DFT results

| Compound | System | Functional | Remark | Energy of the +3/+2 charge transition level above the valence-band maximum of silicon [eV] |
|---|---|---|---|---|
| V_Si(H)_3 complex in the near-interface region of Si4O5N2 on Si(001) | 1.0 Å into the Si from interface 1 | TASK | one site in one model; one charge is only metastable; includes a wider rearrangement of the stack; its depth differs with its charge; the same calculation in HSE06 missed its lab check | -1.74 |